Computed values

formula, symmetry, theory, ni at 900 K [cm⁻³]
trigonal Rb2PdC2, No. 164, r²SCAN + SOC, 1.4e+16